Simulation summary

[r2SCAN+rVV10] F_S in free-standing monolayer 2H-WS2 under 2% biaxial tensile strain (remark: not checked against measurements): E_f(q=0), references F2 gas and α-S = -0.17 eV
[HSE06-D3(BJ)//r2SCAN+rVV10] SnF4(001), reaction Sn* + F* + CF3COOH(g) → Sn(CF3COO)* + HF(g) at a top Sn atom (originally bonded to 6 F), 1.65 nm² cell (remark: not checked against measurements): reaction energy of ligand uptake = 0.15 eV
[HSE06 ΔSCF on r2SCAN+rVV10 geometries] hydroxylated (0001) surface of wurtzite ZnO with 5.6 bridging OH groups per nm², surface O atom (bonded to H and Zn; accepting an H bond from O; 0.7 Å above the adsorbate-free surface's top heavy atom) beside intact adsorbed H2S, coverage 0.92 per nm² (remark: its lab check passed, but had no case like this; the slab has an unscreened polarization field; the slab's own field lowers the top's lines by roughly 0.2 eV against the substrate's; at best metastable, as a reacted form is lower; a bond of the surface opens): E_B(O 1s) (adsorbate-free surface E_vac = 0, calibrated to one experimental line) = 533.73 eV, ΔE_B(O 1s) relative to the substrate line = 0.62 eV
[PBE0-D3(BJ) on r2SCAN+rVV10 geometries] amorphous GeS2, one N2 molecule, at one cell's bottleneck, centred 2.39 Å from the nearest atom of the undisturbed glass, closest contact N to S 2.88 Å (remark: not checked against measurements; a learned potential made the glass; the top is approximate, as no saddle converged): permeation barrier (highest point on the lowest-barrier path through the glass, relative to the free gas) = 0.61 eV, diffusion barrier (highest point on the lowest-barrier path through the glass, relative to the lowest-energy site) = 0.79 eV
[harmonic transition-state theory on RPBE//rev-vdW-DF2] dissociation of adsorbed SiH2I2 into adsorbed SiH2I and I on the Cl-covered, Si-terminated NiSi2(111) surface (7.8 Cl nm⁻²), 1.15 nm² cell (remark: the barrier may be too high, as the path starts above the reactants' lowest state; the surface itself rearranges; the layer rearranges into a higher form than its reference, and a lower one may exist; the reactant is unbound in this method, so this means little): log10 of the rate constant of the forward reaction in s⁻¹ at 200 °C = -33.1, log10 of the rate constant of the forward reaction in s⁻¹ at 300 °C = -25.3, log10 of the rate constant of the forward reaction in s⁻¹ at 400 °C = -19.8
[RPBE//rev-vdW-DF2] HCOOH adsorbed on Mo(321) precovered with 1.8 acac per nm², 1.67 nm² cell, acac: acetylacetonate (remark: the same calculation in rev-vdW-DF2 missed its lab check on clean surfaces; the layer has a lower arrangement that the search missed): surface binding energy of the adsorbate, E_b (negative if bound) = -0.88 eV
[hybrid DFT (HSE06)] wurtzite AlN (P63mc), Sc on Al's site next to a vacancy of Al, charge -2, spin 1/2, about C1 symmetry, nucleus: N with 4 Al at 1.88 to 1.90 Å, 2.89 Å from the atom with the most spin: ¹⁴N A-tensor eigenvalue of smallest magnitude = 2.11 MHz, intermediate-magnitude principal value of the ¹⁴N hyperfine tensor = 2.11 MHz, principal ¹⁴N hyperfine coupling constant of largest magnitude = 7.83 MHz, core-polarization contribution to the ¹⁴N isotropic hyperfine coupling constant = -1.71 MHz
[DFT (r2SCAN)] amorphous gallium-zinc oxide (2:1 Ga:Zn), Zn atom (bonded to 4 O; 3.37 Å from the defect) at an O vacancy holding one H (charge -1; as H on metal; the missing O was bonded to 2 Ga and 1 Zn; nearest metals Ga at 1.6 Å, Zn at 1.8 Å, Ga at 3.1 Å, Zn at 3.4 Å and Ga at 3.5 Å) (remark: not checked against measurements; a learned potential made the glass; metals trap two of the electrons; without the cell's charged background, about 0.2 eV higher per unit of positive charge; with the core hole its sign may differ): Zn 1s XPS binding energy shift (initial-state approximation) referenced to the mean of all Zn sites in the defect-free film = -0.25 eV, defect-induced initial-state shift in the Zn 1s binding energy of the same atom = -0.08 eV
[optB88-vdW//rev-vdW-DF2] the reaction SiH3Cl* → SiH3* + Cl* on Si-terminated CoSi2(111) precovered with 3.6 CO per nm², 1.12 nm² cell (remark: not checked against measurements): Δ_rE for separately adsorbed species = -0.31 eV
[PBEsol ΔSCF on r2SCAN+rVV10 geometries] bare C54-TiSi2(001), surface Si atom (bonded to Si and 4 Ti, and to Ti of the adsorbate; 0.1 Å below the adsorbate-free surface's top heavy atom; one of 2 alike) beside intact adsorbed TiBr4, coverage 0.64 per nm² (remark: its lab check passed, but had no case like this; the thin slab distorts; the surface is metastable, as it has a lower form; partly dissociated, with a bond stretched by over 18%): Si 2p3/2 binding energy (referenced to the Fermi level, calibrated to one measured line) = 99.16 eV, ΔE_B(Si 2p3/2) relative to the substrate line = 0.00 eV
[RPBE] Co (cobalt metal) (P63/mmc), F_i center, ferromagnetic, most stable site, F next to 6 Co, F taken from F2 gas (remark: not checked against measurements): solution energy without ZPE correction = 1.64 eV, heat of solution with zero-point correction = 1.67 eV
[r2SCAN+rVV10] isolated (11-20)-oriented La2O3 film with 8 cation layers, taken from the hexagonal P-3m1 structure, indexed on a 3.9 × 3.9 × 6.1 Å cell, with 2 H2O taken up on each face per 41 Å² cell (remark: not checked against measurements): effective coordination number (ECN) in cation layer 1 from the surface, top and bottom averaged = 6.1, effective coordination number (ECN) in cation layer 2 from the surface, top and bottom averaged = 6.4, effective coordination number (ECN) in cation layer 3 from the surface, top and bottom averaged = 5.8, effective coordination number (ECN) in cation layer 4 from the surface, top and bottom averaged = 5.9
[LAK on r2SCAN geometries] amorphous indium-zinc oxide (1:2 In:Zn), In atom (bonded to 5 O; 3.28 Å from the defect) at an O vacancy holding two H (charge 0; as two H on metals; the missing O was bonded to 2 In and 2 Zn; nearest metals In at 2.1 Å, Zn at 2.2 Å, Zn at 2.4 Å, In at 2.8 Å and Zn at 3.0 Å) (remark: such values missed their lab check, which had only other elements; a learned potential made the glass; includes a lasting rearrangement of the glass): C_Q(¹¹⁵In) = 290 MHz
[PBE0-D3(BJ)/SMD//B3LYP-D4] the aqueous cleavage of the Si-N bond of Si(NH2)2(OH)-NHSiH3 (a cluster model of silicon nitride) by HF, 1 further explicit water, etchant at 1 mol/L, associative path (remark: this method missed its lab check): Gibbs free energy of the reactant complex relative to the separated reactants at 25 °C = -3.2 kJ mol⁻¹, G_rel of the 1st TS (forming Si–F bond, 25 °C, zero at separated reactants) = 17.9 kJ mol⁻¹, ΔG for forming the first intermediate, an adduct, from the separate reactants at 25 °C = -53.6 kJ mol⁻¹, ΔG(TS2, 2 H transfers) vs. separated reactants at 25 °C = 15.0 kJ mol⁻¹, Gibbs free energy of the second intermediate (adduct) relative to the separated reactants at 25 °C = -1.6 kJ mol⁻¹, ΔG(separated reactants → Si-N cleavage TS3) at 25 °C = 7.8 kJ mol⁻¹
[LAK] C_N in the a-HfO2/a-SiO2 stack between TiN(001) contacts with 1.7 excess O per nm², in the electrode's outer plane at interface 1 (with the amorphous HfO2), at a site bonded to 5 Ti, 8.6×10¹³ per cm² (remark: one site in one model; only its sign was checked against measurements): electron injection barrier shift (positive = EWF increase) = -0.01 eV
[rev-vdW-DF2] SiHCl3/Si-terminated NbSi2(10-12) with an Br precoverage of 6.5 nm⁻², 1.53 nm² cell (remark: this method missed its lab check on clean surfaces; the surface itself rearranges; an adsorbed state may be short-lived): shift in adsorption energy vs. the clean surface (positive if weaker) = 0.06 eV
[hybrid DFT (HSE06)] quartz-type germanium(IV) oxide, nearest-neighbor N_O–Al_Ge pair, charge +1, spin 1/2, about C1 symmetry, nucleus: Ge with 4 O at 1.71 to 1.77 Å, 4.21 Å from the atom with the most spin (remark: the isotropic part lacks core polarization): ⁷³Ge hyperfine principal value A_1 (ordered by increasing magnitude) = -3.87 MHz, principal HFCC A(⁷³Ge), intermediate in magnitude = -3.88 MHz, largest-magnitude principal value of the ⁷³Ge hyperfine tensor = -4.95 MHz
[PW6B95-D3(BJ)//ωB97X-D3(BJ)] the gas-phase ligand exchange RhCl3 + SiH2Cl2 → RhHCl2 + SiHCl3 (remark: not checked against measurements; a ground state's spin is unsure): heat of reaction ΔH at 298 K = -109.8 kJ mol⁻¹
[r2SCAN+rVV10//rev-vdW-DF2] elementary step SiH2Cl2* → SiHCl2* + H* on the Co/Si-terminated CoSi(100) surface precovered by 0.6 iPr-dad nm⁻², 1.56 nm² cell, iPr-dad: 1,4-diisopropyl-1,4-diazabutadiene (remark: the same calculation in rev-vdW-DF2 missed its lab check on clean surfaces' barriers; the energy of spin polarization is rev-vdW-DF2's; an adsorbed state may be short-lived; the slab's lower magnetic state isn't used): E_TS − E_IS, with the adsorbed reactant as initial state = 0.32 eV
[PBEsol on r2SCAN geometries] substitutional Pd on the W site in amorphous W36Si14N50, mean over sites (remark: not checked against measurements; a learned potential made the glass; only 2 sites gave a value; sites were chosen for an easy hop of the host's atom): ΔE‡ for the hop into a neighboring W vacancy = 1.03 eV
[DFT (r2SCAN)] polar orthorhombic (Pca21) ZrO2 with Sc on 6.25% of the cation sites and H on 3.12% of the anion sites, stress-free, one quasi-random Zr30Sc2O62H2 cell: direction-averaged clamped-strain static permittivity = 25.1, long-axis (a) static dielectric constant, strain-clamped = 21.3, κ along b (static, fixed strain) = 26.6, static relative permittivity ε_r along the polar c-axis at constant strain = 27.5
[PBEsol (partly with r2SCAN force constants) + T-matrix] beta-gallium sesquioxide, Zn_Ga center, tetrahedral Ga site, charge -1 (remark: not checked against measurements; the defect's scattering is probably a little low; a charged defect's resonance can depend on the cell's size): lowest-lying phonon scattering resonance frequency, phase-shift derived, sharp or broad = 5.4 THz
[HSE06 on r2SCAN geometries] Zn2SnO4 (P4122) with 25% of the Sn sites occupied by Sb (3.1×10²¹ cm⁻³), periodic array of neutral dopants, at the undoped r2SCAN lattice, no spin-orbit coupling (remark: not checked against measurements): shift of the valence band maximum on doping, referenced to the host atomic cores = -0.090 eV, spectral weight retained by the valence band edge = 99 %, Sb contribution to the valence band maximum = 0.3 %, CBM energy of the doped crystal relative to the pristine CBM, after alignment at the host cores = -0.575 eV, fraction of spectral weight preserved at the conduction band edge = 95 %, Sb-projected weight of the conduction-band edge = 14 %
[hybrid DFT (HSE06)] H_i near the a-La2O3/a-HfO2 interface, 2.6 Å into the amorphous HfO2 from interface 1, bonded to 1 O at charge +1, bonded to 1 Hf + 2 La at charge -1, Fermi level at the VBM of amorphous La2O3, against H2 molecules (remark: one site in one model; not converged with the cell's size; not checked against measurements): formation energy of the defect with charge q = +1 = -2.50 eV